First-principles data

CsK4 (C2/m), (010) surface, 7.4 Å film
functional: PET-MAD-S 1.6 (machine-learned potential)
specific surface energy: 0.10 J/m2

InSn (010) (No. 12), film 5.1 angstroms in thickness
functional: PET-OMAD-S (machine-learned potential)
remark: doubtful
specific surface energy: 0.46 J/m2

NiCdSn$_{2}$ (10$\bar{1}$0) (No. 164), film 14.6 angstroms in thickness
functional: vdW-DF2
specific surface energy: 0.53 J/m2

SrPb (010) (No. 63), film 6.2 angstroms in thickness
functional: PET-MAD-S 1.6 (machine-learned potential)
specific surface energy: 0.34 J/m2

ordered Al$_{0.5}$Ga$_{0.5}$As (110) (No. 123), film 5.4 angstroms in thickness
functional: PET-OMat-S (machine-learned potential)
specific surface energy: 0.22 J/m2

TaVN$_{2}$ (11$\bar{2}$0) (No. 187), film 8.5 angstroms in thickness
functional: PBE
remark: doubtful: it includes the strain energy of another functional's geometry
specific surface energy: 2.91 J/m2

Hg2SSe (P63mc), (10-10) surface, 11.3 Å film
functional: PET-MAD-S 1.6 (machine-learned potential)
specific surface energy: 0.23 J/m2

TiCoNi$_{2}$Si$_{2}$ (010) (No. 26), film 6.8 angstroms in thickness
functional: LDA
specific surface energy: 2.61 J/m2

ordered MgS$_{0.5}$Te$_{0.5}$ (11$\bar{2}$0) (No. 156), film 10.7 angstroms in thickness
functional: LDA
remark: doubtful: it includes the strain energy of another functional's geometry
specific surface energy: 0.46 J/m2

ordered In$_{0.4}$Ga$_{0.2}$Al$_{0.4}$As (010) (No. 8), film 6.2 angstroms in thickness
functional: PBEsol
specific surface energy: 0.70 J/m2

CuMgS$_{2}$ (100) (No. 12), film 6.7 angstroms in thickness
functional: RPBE
remark: doubtful: it includes the strain energy of another functional's geometry
specific surface energy: 0.32 J/m2

Ti$_{2}$CrN$_{3}$ (010) (No. 71), film 6.3 angstroms in thickness
functional: PET-OMat-S (machine-learned potential)
specific surface energy: 0.91 J/m2

TlGaPAs (11$\bar{2}$0) (No. 160), film 8.3 angstroms in thickness
functional: LDA
specific surface energy: 0.63 J/m2

CaPd$_{2}$Si$_{2}$ (100) (No. 139), film 8.3 angstroms in thickness
functional: PBEsol
specific surface energy: 1.34 J/m2

K$_{2}$HgO$_{2}$ (100) (No. 139), film 3.9 angstroms in thickness
functional: revPBE+D3(BJ)
remark: doubtful: it includes the strain energy of another functional's geometry
specific surface energy: 0.49 J/m2

Fe2PtNi (Pmmm), (110) surface, 6.4 Å film
functional: PBEsol
specific surface energy: 2.22 J/m2